We ran r²SCAN on r²SCAN+rVV10 geometries on a Br atom (bonded to Si, and to Rh of the surface; one of 3 alike) of intact adsorbed SiBr4 on adsorbate-free Rh(111) (surface coverage 1.01 nm⁻²) (remark: at best metastable, as a reacted form is lower) and found that its ground-state Bader charge of Br is -0.57 e, its Bader charge of Br with the core hole (hole charge included) is -0.07 e and its adsorbate Bader electron gain in the core-hole state (overstates charge transfer) is 0.75.